Formula; Symmetry; Case; Method; Remark; Result
Ce-doped β-Ga2O3 (C2/m, 1.67% of Ga sites substituted, 6.3×10²⁰ cm⁻³); -; ordered neutral dopants, site CN = 6 (O neighbors), undoped-host lattice (r2SCAN), w/o SOC; r2SCAN; "not checked against measurements; dopant states pin the Fermi level, so the carrier count is an estimate"; "mean energy of the second-lowest majority-spin Ce f level in the conduction band (above the valence band edge) 4.85 eV; bottom of the second-lowest majority-spin Ce f level in the conduction band (above the valence band edge) 4.57 eV; top of the second-lowest majority-spin Ce f level in the conduction band (above the valence band edge) 5.06 eV; filling of the second-lowest majority-spin Ce f level in the conduction band 0.0 %; share on Ce of the second-lowest majority-spin Ce f level in the conduction band 89 %"
amorphous gallium-zinc oxide (1:5 Ga:Zn); -; "O atom (bonded to 4 Zn; 3.82 Å from the defect) at an O vacancy (charge +2; the missing O was bonded to 4 Zn; nearest metals Zn at 2.1 Å, Zn at 2.6 Å, Zn at 2.7 Å, Zn at 2.8 Å and Zn at 3.4 Å)"; r2SCAN; "not checked against measurements; a learned potential made the glass; without the cell's charged background, about 0.2 eV higher per unit of positive charge; with the core hole its sign may differ"; "initial-state oxygen 1s core-electron binding energy minus its mean value in the film without defects 0.22 eV; initial-state ΔBE(O 1s) vs. the same atom without the defect 0.30 eV"
clean Ir(111); -; "surface Ir atom (bonded to 9 Ir, and to W of the adsorbate; 0.2 Å above the adsorbate-free surface's top heavy atom; one of 2 alike) beside the adsorbed product of the step WCl4* → WCl3* + Cl* (earlier: WCl5 dissociates at its bond to Cl), surface coverage 0.98 nm⁻²"; r2SCAN ΔSCF on r2SCAN+rVV10 geometries; "its lab check passed, but had no case like this; the product may have lower forms"; "Ir 4f7/2 core-level binding energy relative to EF (calibrated against one experimental peak) 60.69 eV; Ir 4f7/2 relative binding energy (substrate line set to zero) -0.12 eV; initial-state term of ΔEB(Ir 4f7/2) relative to the substrate line -0.31 eV; final-state (screening) contribution to the Ir 4f7/2 binding energy shift from the substrate line 0.19 eV"
nickel silicide NiSi2; Fm-3m, no. 225; cubic fluorite, shear plane (001), shear direction [110], all other σij = 0; PBEsol; "not checked against measurements; in r2SCAN an instability sets in before the peak"; critical engineering shear strain at the stress peak 31.5 %
layered hexagonal (held flat) ZnS with Ca on 16.7% of the cation sites; -; stress-free, one quasi-random Zn40Ca8S48 cell; r2SCAN+rVV10; not checked against measurements; "cell parameter a 4.069 Å; cell parameter c 5.748 Å"
indium gallium zinc oxide InGaZnO4; P2/m, no. 10; Si on the Ga site complexed with a F interstitial defect, no cation disorder, net spin moment 1 μB in charge state +1 and 0 μB in charge state 0, charge state 0 being a metastable configuration; HSE06; "the same atoms are lower as another defect; such values missed their lab check"; relaxation energy in charge state 0, from the equilibrium geometry of charge state +1 2.04 eV
RuOF4(g) + CH3CH(CH3)OH(g) → RuO(CH3CH(CH3)O)F3(g) + HF(g); -; -; ωB97X-D3(BJ); -; "first reactant's reacting Ru–F bond length 1.83 Å; MBO of the reacting Ru–F bond in reactant 1 0.83; q(Ru) (Hirshfeld, reactant 1) 1.00 e; separation between the H and O atoms of the second reactant's reacting bond 0.96 Å; second-reactant Mayer bond order for the H–O bond that undergoes reaction 0.98"
tetragonal HfO2; -; Ba on the Hf site; HSE06; this charge state isn't settled; "nearest-neighbour distance dNN of Ba (neighbour: O), charge 0 2.49 Å; off-centre displacement of the Ba atom at charge 0 0.19 Å; nearest-neighbour distance dNN of Ba (neighbour: O), charge -2 2.47 Å; off-centre displacement of the Ba atom at charge -2 0.00 Å; nearest-neighbour distance dNN of Ba (neighbour: O), charge -4 2.45 Å; off-centre displacement of the Ba atom at charge -4 0.03 Å"